Calculated properties

r2SCAN predicts that ZrO2 with the monoclinic P21/c structure, Ca acceptors on 6.25% of the cation sublattice, O-site vacancies (3.12%) providing charge compensation (epitaxially strained to the (001) plane of the polar phase at +2% biaxial strain, in its own lowest-energy orientation, single Zr30Ca2O62 SQS) (remark: not checked against measurements) has a smallest pseudocubic lattice constant of 5.185 angstrom, an intermediate pseudo-cubic cell parameter of 5.203 angstrom and a largest of the three pseudocubic cell lengths of 5.344 angstrom.
DD-r2SCAN predicts that the P_C-N_C complex in 4H-silicon carbide (energetically preferred configuration in each charge state) (remark: not checked against measurements) has a relaxation volume (charge state +1, electron reservoir at the VBM) of 9.5 Å³, a relaxation volume (charge state +1, electron reservoir at the CBM) of 10.0 Å³, a slope of defect formation energy vs. (001) biaxial tensile strain, charge state +1, Fermi level at VBM of -280 meV/%, a rate of change of the formation energy with uniaxial-stress tensile strain along [100], q = +1, Fermi energy at the valence band edge, lowest value over orientations of -122 meV/% and a maximum strain derivative of the defect formation energy over orientations, uniaxial tension along [100], charge state +1, Fermi level at the VBM of -93 meV/%.
HSE06 on r2SCAN geometries gives an O atom (bonded to 1 In and 3 Zn; 3.27 Å from the defect) at interstitial H (charge +1; as a hydroxyl; nearest metals Zn at 2.4 Å, Zn at 2.4 Å, Zn at 2.4 Å, Zn at 2.6 Å and In at 2.7 Å) in amorphous In-Ga-Zn-O (In:Ga:Zn = 1:1:4) (remark: such values missed their lab check; a learned potential made the glass; includes a lasting rearrangement of the glass) a ¹⁷O quadrupolar coupling constant C_Q of 3.37 MHz.
HSE06 predicts that the point defect Pt_C in orthorhombic silicon carbodiimide nitride (space group Aea2) has a nearest-neighbour Pt–N distance, charge state +1 of 1.73 angstrom, an off-centre displacement of the Pt atom at charge +1 of 0.97 angstrom, a nearest-neighbour Pt–N distance, charge state 0 of 1.69 angstrom, an off-centre displacement of the Pt atom at charge 0 of 0.36 angstrom, a nearest-neighbour Pt–N distance, charge state -1 of 1.74 angstrom and an off-centre displacement of the Pt atom at charge -1 of 0.47 angstrom.
r2SCAN gives Nb migration by the vacancy mechanism in Ru2Al3 (space group I4/mmm) (starting from Nb on Ru's site and a vacancy of Ru, whose lowest pair has Nb moved to Al's site) (remark: this method missed its lab check; an upper bound) a Q at fixed vacancy concentration of 2.94 eV.
r2SCAN+rVV10//rev-vdW-DF2 predicts that the reaction SiHC(CH3)(NCH3)2* → Me-amd* + SiH* on Ni/Si-terminated NiSi(010) (axes b < a < c) (Me-amd: N,N'-dimethylacetamidinate) (remark: the same calculation in rev-vdW-DF2 missed its lab check) has a forward barrier Ea,fwd, referenced to the adsorbed reactant of 0.39 eV.
HSE06 ΔSCF on r2SCAN geometries predicts that a Ga atom (neighbours O at 1.79, 1.84, 1.84 and 1.89 Å; nearest metal Ga at 3.00 Å; 3.64 Å from the defect) at an O vacancy (charge +2; the missing O was bonded to 1 Ga and 3 Zn; nearest metals Zn at 1.7 Å, Ga at 2.3 Å, Ga at 2.6 Å, Zn at 2.8 Å and Zn at 2.8 Å) in amorphous In-Ga-Zn-O (In:Ga:Zn = 1:3:6) (remark: not checked against measurements; a learned potential made the glass; includes a lasting rearrangement of the glass; without the cell's charged background, about 0.2 eV higher per unit of positive charge) has a Ga 2p core-level shift (CLS) from the mean Ga binding energy in the pristine film of -0.18 eV.
r2SCAN+rVV10 predicts that the band of the antisymmetric C-H stretch of CH3 bonded to N (the 2nd highest in wavenumber of 3 such; 8 modes per cell) at the reacting site after the step Hf(NMe2)4 → Hf(NMe2)3* + NMe2* on bare Ir(111) (1.0 nm² cell) (remark: such values missed their lab check in r2SCAN+rVV10; the product may have lower forms) has a position of the band's lowest-lying mode in the harmonic approximation of 2984 cm⁻¹ and a harmonic vibrational frequency of the band's highest mode of 3082 cm⁻¹.
r2SCAN+rVV10//rev-vdW-DF2 predicts that Al(CH3)2 adsorbed on Al-terminated θ-CuAl2(001) precovered with 3.8 (Cp) per nm² (slab cell with a surface area of 1.83 nm²) (remark: the same calculation in rev-vdW-DF2 missed its lab check on clean surfaces; the surface itself rearranges; an adsorbed state may be short-lived; the search may have missed a lower arrangement of the layer) has a ΔEf (vs. Al(s), CH4(g), H2(g)) of 1.68 eV.
B3LYP-D4/C-PCM with no outer waters gives the [Hf(C3H2O4)(OH)(H2O)5]⁺ cation in water (square antiprismatic, singlet, ligand bound by 2 carboxyl O; ligand, in any protonation state: malonate) a smallest bond length r(Hf–O) to a ligand carboxyl group of 2.155 angstrom, a max r(Hf–O) for bound carboxyl O of 2.160 angstrom, a Hf–O(hydroxide) bond distance of 2.025 angstrom, a shortest Hf–OH2 bond length of 2.255 angstrom and a longest Hf–O(aqua) distance of 2.336 angstrom.
r2SCAN on HSE06 geometries gives the F_O-Al_Hf complex in orthorhombic hafnium oxide (space group Pca2_1) (charge +1, spin 1/2, on the O site with 3 Hf at a mean 2.10 Å, about C1 symmetry, nucleus: O with 3 Hf at 2.01 to 2.21 Å, 2.78 Å from the atom with the most spin) (remark: a lower, rearranged state exists; the electron may be partly the host's own; in a test radical the isotropic part was over 25% off the all-electron value) a ¹⁷O A_iso of -8.48 MHz and a ¹⁷O anisotropic hfi parameter (A∥ − a)/2 of -6.73 MHz.
harmonic transition-state theory on optB88-vdW//rev-vdW-DF2 gives the reaction Ru(EtCp)2* → Ru(EtCp)* + (EtCp)* on Al-terminated RuAl(100) precovered with 1.2 (EtCp) per nm² (1.61 nm² cell) (remark: the same calculation in rev-vdW-DF2 missed its lab check on clean surfaces' barriers; the barrier may be too high, as the path starts above the reactants' lowest state; the layer rearranges into a higher form than its reference, and a lower one may exist; the search may have missed a lower arrangement of the layer; the saddle is mainly another motion than the bond's breaking; may be too fast, as any rise to the separated fragments isn't counted) a log10 of the rate constant of the forward reaction in s⁻¹ at 200 °C of -12.5, a log10 of the rate constant of the forward reaction in s⁻¹ at 300 °C of -8.0, a log10 of the rate constant of the forward reaction in s⁻¹ at 400 °C of -4.9 and a log10 of the reactive sticking coefficient at 300 °C, neglecting site blocking by the layer of -16.2.
a mean-field microkinetic model on RPBE//rev-vdW-DF2 (worse than guessing on published processes) predicts that thermal ALD of HfSi onto the Si-terminated HfSi(210) substrate (b < c < a axis convention) from Hf(N(CH3)2)4, then Si3H8 (doses: 10 Pa for 2 s then 100 Pa for 10 s, with 5 s purges) (remark: this model missed its lab check; growth from the precursor alone may be false; the model has no sink for the precursor's carbon, so any that stays limits growth; saturation is unsure, as dense layers rebuild the surface; no growth of HfSi; that may be false, as this functional puts deposition too far uphill) has a net number of Hf atoms deposited per unit area per cycle at 100 °C of 0.00 atoms/nm², a net number of Si atoms deposited per unit area per cycle at 100 °C of 0.00 atoms/nm², a net number of Hf atoms deposited per unit area per cycle at 200 °C of 0.00 atoms/nm², a net number of Si atoms deposited per unit area per cycle at 200 °C of 0.00 atoms/nm², a net number of Hf atoms deposited per unit area per cycle at 300 °C of 0.00 atoms/nm² and a net number of Si atoms deposited per unit area per cycle at 300 °C of 0.00 atoms/nm².
binary-encounter-Bethe (BEB) theory on G0W0 levels//ωB97X-D3(BJ) gives gaseous MoCl2(CO)2 (name: dicarbonyldichloromolybdenum) (remark: not checked against measurements) a maximum of the total ionization cross section σ_ion(E) for electron collisions of 17.9 Å² and an electron kinetic energy at the ionisation cross-section peak (E_peak) of 76 eV.
ωB97M-V/SMD//B3LYP-D4 predicts that the intermediate in the aqueous cleavage of the Si-N bond of Si(NH2)3-NH2 (a cluster model of silicon nitride) by HF (4 further explicit waters, etchant at 1 mol/L, associative path; at this point: adduct) has a Wiberg bond index of the Si–N bond to the leaving group of 0.41, a net atomic charge of the silicon centre from intrinsic atomic orbitals of 1.78 e, a leaving N atom charge (IAO) of -0.78 e and a Wiberg index of the Si–F bond just formed of 0.48.
transition-state theory on HSE06-D3(BJ)//r2SCAN+rVV10 predicts that the reaction Cl* + H* → HCl(g) (recombinative desorption) at facing atoms of two dimer rows (Ge-Cl and Sn-H) on otherwise H-covered Ge(001) with a (2×1) reconstruction (in-plane supercell area 2.56 nm²) (remark: r2SCAN+rVV10 missed its lab check on barriers; the products lie above the transition state) has a log10(k/s⁻¹) at 300 °C of -3.9, a log10(k/s⁻¹) at 400 °C of -1.3 and a log10(k/s⁻¹) at 500 °C of 0.6.
HISS gives a Si dangling bond (backed by three Si, a centre of the Pb family) with added OH near the interface of SiO2 on Si0.75Ge0.25(110) coherently strained to Si (at a depth of 1.0 Å in the Si0.75Ge0.25 from interface 1) (remark: one site in one model; the site was built around H, so may be tight; a lower structure may be missing; its depth differs with its charge; not checked against measurements) a binding energy (positive if bound) relative to a free OH radical, charge 0 before and after of 4.64 eV, a ΔEb (positive if bound) relative to a free OH radical for EF = E_VBM(Si0.75Ge0.25) of 4.64 eV, an OH-radical binding energy, positive if bound, Fermi level at the gap center of Si0.75Ge0.25 of 4.64 eV and a binding energy (bound if positive) w.r.t. the free OH radical, n-type limit with EF at the CBM of Si0.75Ge0.25 of 4.45 eV.
HISS gives Se on Si's site next to Sn on Si's site in diamond cubic Si (space group Fd-3m) (net spin 0 μB at charge +2 and 1 μB at charge +1) a ΔQ (+2/+1) of 0.71 amu^½ Å and a peak atomic displacement for the +2/+1 charge-state pair of 0.04 angstrom.
HSE06-D3(BJ)//r2SCAN+rVV10 gives the ligand transfer O* + GeF4 → O-GeF3* + F*, which hands F to a top Zn atom (originally bonded to 3 O) on clean wurtzite ZnO(10-10) surface (1.34 nm² slab cell) (remark: not checked against measurements) an E_ads before reaction (negative = bound) of -2.52 eV and a product energy with respect to the separated reactants of -2.07 eV.
r2SCAN+rVV10 on r2SCAN geometries predicts that one impact of a neutral 5 eV H atom on bare amorphous Al2O3 (incident along the normal, on a line that passes 0.79 Å from O 0.6 Å below the top and 0.88 Å from Al 1.2 Å below the top, slab at 0 K, at the moment of the greatest force on the projectile) (remark: not checked against measurements; one trajectory, not a mean; a learned potential made the glass) has a potential energy change ΔE_pot from the resting slab and far-off projectile of 4.13 eV.
RPBE predicts that diffusive transport of ruthenium along the Rh(111)/TiN(111) coincidence interface (TiN terminated by N) (16:13 heterointerface supercell, azimuthal angle 13.9°, misfit strain of -0.4% and -0.4% accommodated in TiN) (remark: the same calculation in r2SCAN missed its lab check; an idealized interface) has an excess energy of Ru on a substitutional site over the most favorable Ru configuration there of 0.00 eV and an excess energy of the Ru_Rh–V_Rh defect complex over the most favorable Ru state there of 0.30 eV.
r2SCAN gives Nb on Mo's site in amorphous MoN (mean over sites) (remark: not checked against measurements; a learned potential made the glass) a ΔE_sub, reference: bulk Nb, bulk Mo of -1.18 eV.
r2SCAN ΔSCF gives the metal atom (of those within 4 Å) whose 1s level changes most at an O vacancy (charge +2) in amorphous ternary oxide containing indium and gallium in a mole ratio of 1 to 2 (remark: not checked against measurements; a learned potential made the glass; some sites include a lasting rearrangement of the glass) a Ga 2p XPS BE shift variability between sites where the probed atom is Ga (1 SD, n = 21) of 0.38 eV and an In 3d XPS BE shift variability between sites where the probed atom is In (1 SD, n = 16) of 0.29 eV.
ωB97M-V//ωB97X-D3(BJ) predicts that the gas-phase dissociation Rh(CO)(NH3)⁻ → Rh(NH3)⁻ (as loosely held pieces) + CO (remark: not checked against measurements; unsure, as CCSD(T) disagrees) has an energy of dissociation at 0 K of 2.68 eV.
r2SCAN-D4//rev-vdW-DF2 gives gaseous LiC10H28NOSi2 in the saturated vapor over solid Li2(hmds)2(C4H10O)2 (C4H10O has SMILES CCOCC) (molecular crystal, space group P-4n2, Z = 2 in the primitive cell) (remark: the same calculation in rev-vdW-DF2 missed its lab check on differences between like compounds; melting and decomposition are ignored; this method overstates metal-organics' vapor pressures, on average over tenfold; a very soft mode may overstate the entropy and pressure) a mole fraction at T(P_vap = 1 Torr) of 0.17.
r2SCAN+rVV10 predicts that a slab model of the tetragonal HfO2 (101) surface (P42/nmc, free-standing, 6 cation layers) (indexed to lattice parameters 3.6, 3.6 and 5.2 Å, clean slab, each 45 Å² surface cell containing 1 O vacancy and 2 Sc on outermost-layer Hf sites) (remark: not checked against measurements; includes the doped film's leaving its phase) has a mean doping-induced bond-vector change in cation layer 1 from the dopant-side face of 0.49 angstrom, a mean doping-induced bond-vector change in cation layer 2 from the dopant-side face of 0.48 angstrom, a mean doping-induced bond-vector change in cation layer 3 from the dopant-side face of 0.49 angstrom, a mean doping-induced bond-vector change in cation layer 4 from the dopant-side face of 0.49 angstrom, a mean doping-induced bond-vector change in cation layer 5 from the dopant-side face of 0.50 angstrom and a mean doping-induced bond-vector change in cation layer 6 from the dopant-side face of 0.48 angstrom.
RPBE//rev-vdW-DF2 predicts that the reaction Hdmap* → dmap* + H* on Al/Cu-terminated η2-CuAl(001) (axes b < c < a) (Hdmap: 1-dimethylamino-2-propanol, dmap: 1-dimethylamino-2-propoxide) has a forward barrier Ea,fwd, referenced to the adsorbed reactant of 0.42 eV and a transition-state level on the energy profile, with the gas-phase reactant as zero of 0.18 eV.
RPBE//r2SCAN+rVV10 gives the etch step CH2F2(g) → CH2F (on 1 Cu) + F (on 1 Cu), with the surface's Cu-Cu and Cu-Cu formed (CH2F2 breaking its C-F bond) on clean Cu2O(111) (A_cell = 1.24 nm²) (remark: not checked against measurements; the surface is metastable, as it has a lower form) an adsorption energy E_ads before reaction (negative = exothermic) of 0.14 eV and an energy of reaction (infinitely separated reactants to product) of 0.91 eV.
ωB97M-V/C-PCM//B3LYP-D4 gives solution-phase oxidation of the Ge-Ge linkage of Ge(GeH3)3-GeH3 (a molecular cluster representing germanium) by H2O2 together with HF in water (microsolvated by 3 additional waters, 1 M etchant with its components preassociated, oxidation in a single step) (remark: this method missed its lab check; probably too high, as this functional overestimates saddles with a long O-O bond) a ΔG‡ relative to separated reactants for 2 Ge-O bonds forming, Ge-Ge bond breaking, O-O bond breaking and H transfer, 25 °C of 174.1 kJ mol⁻¹.
r2SCAN+rVV10 predicts that single Ta atom on suspended pristine single-layer 1H-MoS2, 2% biaxial tension applied (at the relaxed adatom position) has a QB(Ta) of 1.41 e, a Hirshfeld-partitioned spin magnetization on Ta of 0.38 μB, a total magnetic moment of 1 μB, a minimum Ta–S separation of 2.24 angstrom and a minimum Ta–Mo separation of 2.51 angstrom.
HSE06 on r2SCAN geometries predicts that an O atom (bonded to 5 Zn; to 4 Zn without the defect; 3.37 Å from the defect) at interstitial H (charge -1; as a hydroxyl; nearest metals Zn at 2.0 Å, Zn at 2.3 Å, Zn at 2.5 Å, Zn at 2.5 Å and Zn at 2.8 Å) in amorphous ternary oxide containing indium and zinc in a mole ratio of 1 to 5 (remark: such values missed their lab check; a learned potential made the glass; it may ionize in a larger cell; metals trap two of the electrons, and in HSE06 such forms are almost never as stable as charge +1) has a ¹⁷O quadrupolar coupling constant C_Q of -2.14 MHz.
HSE06 on r2SCAN geometries gives an O atom (bonded to 2 Ga and 2 Zn; 2.88 Å from the defect) at an O vacancy (charge 0; the missing O was bonded to 2 Ga and 1 Zn; nearest metals Ga at 1.5 Å, Ga at 1.7 Å, Zn at 2.5 Å, Ga at 3.5 Å and Ga at 3.8 Å) in amorphous ternary oxide containing gallium and zinc in a mole ratio of 1 to 1 (remark: such values missed their lab check; a learned potential made the glass) a ¹⁷O quadrupolar coupling constant C_Q of 2.77 MHz.